First-principles data

With r2SCAN+rVV10 with HSE06 band edges + a hydrogenic model with r2SCAN's band mass, we obtain for Mgᵢ in Bi3 Sb1 Te6 (space group R3̄m) (an ordered alloy, in the growth that favours it most, with chemical potentials relative to the elements of -1.83 eV for Mg) (remark: a lower state may be missing; not checked against measurements) an E_f(q = +1, E_F = E_VBM) of 0.79 eV and an E_f(q = 0, E_F = E_VBM) of 1.49 eV.